Compound; Symmetry; System; Theory; Remark; Result
one O2 molecule on free-standing monolayer 1H-WS2 with two S vacancies, one in each face and as close as they can be; -; -; HSE06-D3(BJ) on r2SCAN+rVV10 geometries; "r2SCAN+rVV10 missed its lab check on the few such cases measured; one such state, which may not be the lowest"; energy relative to the free gas (dissociated and chemisorbed) -8.82 eV
CCCHCHCCC(a) → CCHCHCC(a) + C2(a) on the molybdenum (110) surface; -; -; harmonic transition-state theory on r2SCAN+rVV10//rev-vdW-DF2; "the same calculation in rev-vdW-DF2 missed its lab check on barriers; the saddle has no imaginary mode on a rigid slab"; "log10(k1/s⁻¹), forward step, T = 200 °C 1.5; log10(k1/s⁻¹), forward step, T = 300 °C 3.5; log10(k1/s⁻¹), forward step, T = 400 °C 5.0; log₁₀(k_−1/s⁻¹), reverse step, per site with θ = 1 for each reacting adsorbate, T = 300 °C -1.7"
oxidation of the Ge-Si bond in the SiGe cluster model Ge(GeH₃)₂(OH)-SiH₃ by aqueous peracetic acid; -; 3 further explicit waters, etchant at 1 mol/L, multistep oxidation; ωB97M-V/C-PCM//B3LYP-D4; "this method missed its lab check; the change with temperature is unreliable; the vibrations don't confirm a saddle; ωB97M-V's barriers for Ge and SiGe are far above those from measured etch rates"; lg(k/s⁻¹) per bond from Eyring theory at 80 °C and c(etchant) = 1 mol/L -0.5
hexagonal LuIrSn; P-62m, No. 189; r2SCAN structure; r2SCAN with spin–orbit coupling + Boltzmann transport with a constant relaxation time; "the same calculation in r2SCAN missed its lab check on Hall coefficients for a constant mean free path; a component's sign depends on the scattering that is assumed; so anisotropic that a polycrystal's value can lie far from the mean"; "ordinary low-field Hall coefficient RH for B ∥ a at 295 K (negative for electrons) 1.31 ×10⁻¹⁰ m³/C; weak-field ordinary Hall constant at 295 K for a c-axis field (positive if hole-like) 16.6 ×10⁻¹⁰ m³/C; ordinary RH at 295 K (low-field limit, directional average, negative if electron-like) 6.41 ×10⁻¹⁰ m³/C"
Ta3N5; Cmcm; interstitial Na, with the pure elements as reservoirs; HSE06; "a lower state may be missing; not checked against measurements"; "formation energy with the Fermi level at midgap -1.36 eV; lowest-formation-energy charge state at midgap 1 e; defect formation energy ΔHD,q (q = +1, EF = EV) -2.50 eV"
oxygen vacancy near the a-Hf₀.₅Zr₀.₅O₂/a-SiO₂ interface; -; 3.1 Å into the amorphous SiO2 from interface 1, at a site bonded to 2 Si; r2SCAN; "one site in one model; a metastable level in HSE06; a nearby site is lower; a lower state of another sort isn't counted; the same calculation in HSE06 missed its lab check"; (+1/0) charge transition level above the a-Hf₀.₅Zr₀.₅O₂ VBM 1.45 eV
Si(001)-(2×1)-H surface with the in-plane lattice strained +3.0% from its unstrained value; -; "reaction Sn (second layer) + Si (top layer) → Sn (top layer) + Si (second layer) (direct exchange between the top two layers; the two bonded atoms swap places directly, with no adatom or vacancy to help), 2.51 nm² cell"; HSE06-D3(BJ)//r2SCAN+rVV10; not checked against measurements; reaction energy (ΔE_rxn) 0.17 eV
methylated amorphous SiO₂ as a model for SiOCH, with 2.8 Si–CH₃ nm⁻² and 1.4 OH nm⁻²; -; reaction O-H* + SiH4 → O-SiH3* + H2, 1.45 nm² cell, gas at 10 Pa; transition-state theory on optB88-vdW//r2SCAN+rVV10; "r2SCAN+rVV10 missed its lab check on sticking probabilities; one patch of a glass that a learned potential made; the slab may have a lower form"; "log10(net TOF / s⁻¹) at 150 °C, without competing reactions -13.3; log10(net TOF / s⁻¹) at 250 °C, without competing reactions -10.4; log10(net TOF / s⁻¹) at 350 °C, without competing reactions -8.4; log10(net TOF / s⁻¹) at 450 °C, without competing reactions -7.0"